First-principles data

the aqueous cleavage of the Si-C bond of Si(OH)3-CH2SiH3 (a cluster model of SiC or SiCO) by HF2⁻, 1 further explicit water, etchant at 1 mol/L, associative path by ωB97M-V/SMD//B3LYP-D4 (remark: this method missed its lab check; with so few waters the separated reactants lie too high, so the etchant seems too reactive) => electronic energy of the reactant complex relative to the separated reactants -54.8 kJ/mol, electronic energy of the first transition state relative to the separated reactants (Si-F forms) -9.5 kJ/mol, electronic energy of the intermediate relative to the separated reactants (adduct) -17.4 kJ/mol, electronic energy of the second transition state relative to the separated reactants (Si-C breaks and H transfer) 80.1 kJ/mol, electronic energy of the product complex relative to the separated reactants -131.4 kJ/mol